1. In5Ga2P5As2 [R3m], +1.5% biaxial strain in the (0001) plane: RS-DDH computed bandgap energy 0.6 eV
2. CaCd2Zn2Te5 [R3m], -1.5% uniaxial strain along [0001]: HSE06 computed bandgap energy 1.6 eV
3. calcium palladium platinum germanide (CaPdPtGe2) [No. 119]: BLYP computed bandgap energy 0.0 eV
4. CdInSbSe [No. 160]: SCAN computed bandgap energy 0.0 eV
5. cadmium magnesium telluride (CdMg2Te3) [No. 44]: DSH computed bandgap energy 3.2 eV
6. L12 VPt3, -2% uniaxial strain along [111]: MN15-L computed bandgap energy 0.0 eV
7. AlB3N4 [P-4m2]: vdW-DF3-opt1 computed bandgap energy 3.3 eV
8. intermetallic ZrAuAl [No. 38]: PBEsol (remark: doubtful: it relaxed to a cell whose proportions differ from the given one's by over 8%) computed bandgap energy 0.0 eV
9. ordered Zn0.5Hg0.5S [No. 31], +0.75% biaxial strain in the (001) plane: M06-2X computed bandgap energy 3.9 eV
10. vanadium cobalt silicide (VCoSi) [No. 216], +1.6% biaxial strain in the (001) plane: LDA computed bandgap energy 0.4 eV
11. titanium vanadium molybdenum oxide (TiV2MoO6) [No. 146]: HSE06 (remark: doubtful) computed bandgap energy 1.3 eV
12. intermetallic CdAgBi [No. 186], on the lattice of SrAgBi: PBEsol+SOC computed bandgap energy 0.0 eV
13. ordered Ga0.2Al0.8N [No. 71], at 3 GPa: GW (G0W0@r2SCAN) computed bandgap energy 5.0 eV
14. MgGa2SiSb4 [No. 121]: DD-r2SCANH computed bandgap energy 0.8 eV
15. Al2InBNP3 [No. 8]: evGW@r2SCAN computed bandgap energy 0.9 eV
16. Zr2PbGeS6Se2 [No. 8], at 1.5 GPa: MS0 computed bandgap energy 0.6 eV
17. strontium lanthanum niobium oxide (Sr2LaNbO6) [No. 148], on the lattice of Ba2LaNbO6: B3LYP+SOC computed bandgap energy 5.0 eV
18. Sc5Al3N8 [P4mm]: PBEsol computed bandgap energy 0.2 eV
19. magnesium yttrium gallium oxide (MgYGaO4) [No. 74], on the lattice of MgScGaO4: HISS computed bandgap energy 5.9 eV
20. Cs2CdMgI2Br4 [I4/mmm]: r2SCAN computed bandgap energy 1.7 eV
21. intermetallic CaLaAgGa [No. 216]: mBEEF computed bandgap energy 0.0 eV
22. sodium lithium molybdenum fluoride (NaLi2MoF6) [No. 148], +3% uniaxial strain along [0001]: LC-ωPBE computed bandgap energy 10.6 eV
23. ScInGa2N4 [Cm]: HSE06 computed bandgap energy 2.6 eV
24. intermetallic MoPtAl2 [No. 123], on the lattice of MoCuAl2: HISS computed bandgap energy 0.0 eV